Computed values

PBE+D3 gives the (111) surface plane of ceria (cerium(IV) oxide) (No. 225) (6.2 Å film) (remark: doubtful: it includes the strain energy of another functional's geometry) a surface energy σ of 0.90 J m⁻². Experiment gives CeO2 (Fm-3m) a mean surface energy of 1.16 J/m² (surface enthalpy, anhydrous surface, averaged over facets, calorimetry on nanoparticles).